1. α-cristobalite SiO$_2$(101) surface with 4.9 single silanol groups per nm², Hf atom (in C6H16HfN2O; bonded to O and 2 N, and to 2 O of the surface) of the adsorbed product of the step O-Hf(NEtMe)3* + O → O-HfO(NEtMe)2* + NEtMe (earlier: Hf(NEtMe)4 binds at O-H and loses NEtMe as HNEtMe), surface coverage 0.61 nm⁻²: HSE06 ΔSCF on r2SCAN+rVV10 geometries (remark: not checked against measurements; the product may have lower forms; less sure for a transition metal in a compound) chemical shift of the Hf 4f7/2 binding energy relative to hafnium bonded to 4 nitrogen atoms in gaseous tetrakis(ethylmethylamido)hafnium 1.24 eV
2. bare monoclinic HfO2(-111), one impact of a neutral 5 eV Cl atom, incident along the normal, on a line that passes 0.80 Å from O 1.2 Å below the top and 1.59 Å from Hf 1.2 Å below the top, slab at 0 K, at the moment of the greatest force on the projectile: r2SCAN molecular dynamics (remark: the total energy wasn't well conserved; one trajectory, not a mean) kinetic energy (KE) of the impinging particle 0.31 eV